Calculated properties

Ba<sub>3</sub>RhO<sub>5</sub> (P4/mbm, #127) by r2SCAN -> hole mass (in the ab plane) 1.0 m_e, hole mass (along c) 32 m_e
Np<sub>2</sub>PuS<sub>6</sub> (Immm, #71) by r2SCAN -> energy of formation -1.85 eV/atom
YBi<sub>2</sub>O<sub>4</sub>Se (P4/mmm, #123) by HSE06 -> calculated band gap 0.00 eV
Sc<sub>2</sub>AgSn<sub>4</sub> (I4/mmm, #139) by r2SCAN -> elastic constant (C11) 130 GPa, elastic constant (C12) 34.8 GPa, elastic constant (C13) 46.2 GPa, elastic constant (C33) 109 GPa, elastic constant (C44) 25.4 GPa, elastic constant (C66) 21.6 GPa
Gd<sub>5</sub>Co<sub>2</sub>O<sub>12</sub> (P1, #1) by r2SCAN+U -> mean Bader basin volume (Gd) 14.4 Å³, mean Bader basin volume (Co) 6.7 Å³, mean Bader basin volume (O) 13.4 Å³
Sc3In3HfSe8 (R-3m) by r2SCAN+rVV10 -> energy above hull 27 meV/atom, cohesive energy 4.66 eV/atom, density 5.46 g/cm³, formation energy with spin-orbit coupling -1.396 eV/atom
Pr<sub>2</sub>Br<sub>5</sub> (P2<sub>1</sub>/m, #11) by r2SCAN+rVV10 -> hole mass (along b) 4.3 m_e, hole mass (along [10−1]) 21 m_e
La<sub>5</sub>Ag<sub>4</sub>Zn (P4/mmm, #123) by r2SCAN (remark: metallic, and in good metals electrons carry most of the heat) -> bulk over shear modulus 2.70, longitudinal sound speed 3.34 km/s, transverse sound speed 1.66 km/s, mean sound speed 1.86 km/s, Debye temperature 184 K, minimum lattice thermal conductivity 0.41 W/(m K)
ZrCo<sub>5</sub>B<sub>2</sub> (Immm, #71) by r2SCAN (remark: metallic, and in good metals electrons carry most of the heat) -> bulk over shear modulus 2.17, longitudinal sound speed 6.55 km/s, transverse sound speed 3.50 km/s, mean sound speed 3.91 km/s, Debye temperature 530 K, minimum lattice thermal conductivity 1.6 W/(m K)
PtO(PO<sub>4</sub>) (C2/c, #15) by r2SCAN -> mean Bader charge (Pt) 2.00 e, mean Bader charge (P) 3.87 e, mean Bader charge (O) -1.17 e
Hf2VRu5B2 (P4/mbm) by r2SCAN -> states at the Fermi level per eV per atom of its element (Hf 5d) 0.22, states at the Fermi level per eV per atom of its element (V 3d) 0.30, states at the Fermi level per eV per atom of its element (Ru 4d) 0.34, states at the Fermi level per eV per atom of its element (B 2p) 0.11
CsEuZnO3 (Cmcm) by r2SCAN -> other spins edge below the valence band top 1.02 eV, other spins edge above the conduction band bottom 2.19 eV